DFT results

N_Se in free-standing monolayer GaSe | r²SCAN+rVV10 (remark: such values missed their lab check) | transition level ε(+1/0) measured from the VBM: -0.17 eV | transition level ε(+1/0) measured down from the CBM: 2.76 eV | (+1/0) transition level referenced to vacuum: -6.25 eV | transition level ε(0/−1) measured from the VBM: 1.02 eV | transition level ε(0/−1) measured down from the CBM: 1.57 eV | (0/-1) transition level referenced to vacuum: -5.06 eV